At the r²SCAN level, Ca2 Cu1 Pt2 in Immm shows a CIELAB lightness L* of 71, an a* coordinate in CIELAB color space of 1, a color parameter b* of 1 and a CIELAB chroma C* of 1.
At the r2SCAN+rVV10 shifted to the HSE06 gap level, P1 Pt1 S1 in Pbcn shows a calculated offset of the absorption onset above the band gap of 0.21 eV, a direct optical absorption onset E$_{onset}$ at 10 μm⁻¹ of 2.92 eV, an α$_{dir}$(589 nm) of 0.00 per μm and an ideal solar cell efficiency for a 0.5 μm thick absorber with direct absorption only of 8.2 %.